LDA predicts that the Cd_In defect (next to 3 Ag and 9 In) in Ag₃In₄Sn in P3m1, No. 156 (1-in-16 replacement) (remark: doubtful: it includes the strain energy of another functional's geometry) has an energy of substitution of -0.04 eV.
PET-OMAD-S+D3(BJ) (machine-learned potential) gives Bi₂InSbSTe₅ in Pm, No. 6 an atomic volume of 28.7 Å³ per atom.
HSE06 predicts that a (112̄0)-oriented film of Ir₂CoAl (approx. thickness 8 Å, Ag instead of the outermost Al) has a N(E) within ~0.2 eV of E_F of 0.442 states/eV per atom, a spin polarization near the Fermi level of 5.79 % and a maximum site-projected spin moment of 2.216 Bohr magnetons.
PBEsol predicts that Sc₃RhAl₃Sn₂(101̄0) in P6̄2m, No. 189 (d_slab = 6.0 Å) has a computed energy gap of 0.00 eV.
r2SCAN gives the (11-20) surface of CaCuAs in P-6m2 (8.1 Å film) a conduction band minimum below the vacuum level of 3.48 eV.
r²SCAN+rVV10 predicts that the Cl_O defect (site 4 of 4) in RbSO₄F in P1̄, No. 2 (1-in-16 replacement) (remark: doubtful: it includes the strain energy of another functional's geometry) has an energy of substitution of 0.32 eV.
HSE06 gives the (001) surface of Ti4Pd4Zn in I4/mmm (7.6 Å film) a N(E) within ~0.2 eV of E_F of 0.512 states/eV per atom.
HSE12s gives MgLaZn₂In in I4̄m2, No. 119 a N(E) within ~0.4 eV of E_F of 0.463 states/eV per atom.